Computed values

substrate-free HfO₂ film with a thickness of 2 cation layers, cut parallel to the (111) plane of the polar Pca21 crystal, polar direction c, 45 Å² surface cell with 1 H⁺ attached to the negative face and 1 OH⁻ to the positive face by r2SCAN on r2SCAN+rVV10 geometries (remark: not checked against measurements; sensitive to the arrangement of H) => vacuum level difference between the polar faces (positive minus negative) 0.77 eV
clean W(110), reaction [C2H3O2]* + WCl5 → Cl* + [C2H3O2]WCl4* at a full inhibitor layer of acetic acid (bound by AcOH → C2H3O2* + ½ H2; 7.4 per nm²), less one molecule per cell,, 1.48 nm² surface unit cell, gas-phase pressure of 10 Pa by transition-state theory on r2SCAN+rVV10 (remark: not checked against measurements; a structure isn't fully relaxed; an upper limit; each molecule is taken to wait as the bound ion; from a constrained structure, not a true saddle; the true top may be higher; with estimated vibrations) => log10 of the reactive sticking coefficient at 400 °C -10.8
clean GaN(10-10) surface, reaction In (adatom) + Ga (top layer) → In (top layer) + Ga (adatom) (incorporation of an adatom), lateral cell area of 1.32 nm² by rev-vdW-DF2//r2SCAN+rVV10 (remark: not checked against measurements; includes a rearrangement of the surface) => incorporation energy (negative if favorable) 0.84 eV
L10 TiAl(111) with one adsorbed H atom per cell, lateral cell area of 111 Å² by r2SCAN + Boltzmann transport (remark: this method missed its lab check on pure metals) => 1 − p, with p the Fuchs specularity parameter (0 for specular reflection) 0.842, thickness-normalized surface resistivity contribution, Δρ·t per surface, thick film, current-direction average 15.36 μΩ cm nm, resistivity size-effect coefficient per surface, Δρ × t, thick-film limit, transport along [1-10] 12.62 μΩ cm nm, resistivity size-effect coefficient per surface, Δρ × t, thick-film limit, transport along [11-2] 18.10 μΩ cm nm, diffuse-scattering cross-section of a single defect 1.8 Å², Δ(ρt) relative to the clean surface, per defect per nm² 0.33 μΩ cm nm
RuAl [Pm-3m], in shear on (110) along [1-11], other stresses relaxed by r²SCAN (remark: past the first instability in r2SCAN) => relative volume change at 21% shear strain 1.9 %, relative volume change at 24.5% shear strain 2.5 %, relative volume change at 28% shear strain 3.1 %
germanium-doped In₂O₃ (Ia-3) with [Ge_In] = 1.9×10²¹ cm⁻³ (6.25% of that sublattice), periodic neutral impurity centers of point group -3, first coordination shell of 6 O, pristine r2SCAN lattice vectors, non-SOC calculation by LAK on r2SCAN geometries (remark: not checked against measurements; another form is close in energy, and other methods may prefer it) => number of free electrons donated by each dopant atom 1
amorphous silicon oxycarbide with 9% C and no H (modelled as Si42C10O64), reaction Si-O + HF → Si-F + H-O of one molecule with one Si-O bond, at one 1.61 Å bond picked as typical, with the attacked Si bonded to 4 O, and the leaving O to 2 Si at an angle of 122° to the bond, with the molecule beside it, before it reacts by r2SCAN+rVV10 (remark: the glass is a bond-switching model) => atoms-in-molecules (AIM) charge on the Si undergoing attack 3.24 e, atoms-in-molecules (AIM) net charge of the leaving oxygen -1.62 e, net atomic charge of the molecule's F from Bader analysis -0.78 e, net Bader charge on the transferring H 0.75 e
polar o-ZrO₂ co-doped with cation-site Al (12.5%) and anion-site F (6.25%), zero stress, one Zr₂₈Al₄O₆₀F₄ special quasirandom structure (SQS) by HSE06 on r2SCAN+rVV10 geometries (remark: not checked against measurements; the polar phase is strongly distorted; a more distorted form of the stress-free polar phase is lower) => calculated band gap Eg (counting any defect levels) 5.7 eV
gas-phase dissociative ionization e⁻ + InCl3(py) → InCl3⁺ + pyridine + 2 e⁻, py: pyridine by PBE0-D3(BJ)//ωB97X-D3(BJ) (remark: not checked against measurements) => thermodynamic threshold energy at 0 K 12.22 eV
structural model 2 of SiO₂ on (001)-oriented Si, Si atom (bonded to 1 F at 1.61 Å and 3 Si at 2.31 to 2.42 Å; bonded to the added F; 1.5 Å into the Si from the interface) at an O vacancy with added 2 F (charge 0; 0.4 Å into the amorphous SiO2 from the interface) in a stack by PBEsol ΔSCF on HSE06 geometries (remark: atoms' shifts narrowly missed their lab check; one small model of the interface; the frozen core made Si's shifts 12% too large in test molecules) => Si 2p XPS chemical shift from the mean binding energy inside the defect-free silicon 1.00 eV, initial-state contribution to the Si 2p core-level shift relative to the mean line position inside the defect-free Si 0.66 eV, Si 2p XPS shift, screening part (ref. average peak position inside defect-free silicon) 0.34 eV
an intermediate of the gas-phase ligand exchange AlF3 + TiCl4 → AlClF2 + TiCl3F, singlet, with both the old and the new bonds by r2SCAN-D4//ωB97X-D3(BJ) (remark: not checked against measurements) => H_rel (298 K, separated reactants as zero) -95.7 kJ/mol
reaction [Sb(OH)₄]⁻ + HF ⇌ [SbF(OH)₃]⁻ + H₂O in aqueous solution by r2SCAN-D4/SMD//B3LYP-D4 with 12 explicit outer waters (remark: not checked against measurements, and ωB97M-V/SMD's mean absolute error on binding constants is 1.8 log units) => decimal logarithm of the equilibrium constant K at 25 °C 7.6
reaction Ru(EtCp)(dmpd)* + H* → Ru(EtCp)* + Hdmpd* on Ru(0001) precovered with 10.1 H per nm², 1.59 nm² cell, Hdmpd: 2,4-dimethyl-1,3-pentadiene, dmpd: 2,4-dimethylpentadienyl by harmonic transition-state theory on RPBE//rev-vdW-DF2 (remark: the barrier may be too high, as the path starts above the reactants' lowest state; the search may have missed a lower arrangement of the layer; the path may rise further; only an estimate, as no saddle converged; may be too fast, as any rise to the separated fragments isn't counted) => base-10 logarithm of the per-site forward rate constant in s⁻¹ at 200 °C and unit coverages -0.5, base-10 logarithm of the per-site forward rate constant in s⁻¹ at 300 °C and unit coverages 1.9, base-10 logarithm of the per-site forward rate constant in s⁻¹ at 400 °C and unit coverages 3.7
TS(SiCl₄ + SiH₄ → SiH₃SiCl₃ + HCl, gas-phase silylation), along the singlet reaction coordinate by ωB97X-D3(BJ) => breaking Si–Cl bond length 2.53 Å, MBO of the breaking Si–Cl bond 0.55, breaking H–Si bond length 1.76 Å, MBO of the breaking H–Si bond 0.32, Si–Si bond-forming distance 2.59 Å, MBO of the forming Si–Si bond 0.53
reaction SiCl₃(SH)(g) + e⁻ → SiCl₂(SH)⁻(g) + Cl(g) by B2GP-PLYP-D3(BJ)//ωB97X-D3(BJ) (remark: not checked against measurements) => thermodynamic threshold energy at 0 K 1.95 eV
amorphous Ga-Zn-O with Ga:Zn = 1:5, O atom (bonded to 4 Zn; 3.60 Å from the defect) at an O vacancy holding one H (charge +1; as H on metal; the missing O was bonded to 1 Ga and 2 Zn; nearest metals Ga at 1.9 Å, Zn at 2.0 Å, Zn at 2.6 Å, Zn at 2.8 Å and Zn at 2.9 Å) by r²SCAN (remark: such values missed their lab check; a learned potential made the glass; includes a lasting rearrangement of the glass; the sign means little, as η is near 1) => ¹⁷O quadrupole coupling constant (C_Q) 1.96 MHz, quadrupolar asymmetry parameter ηQ 0.97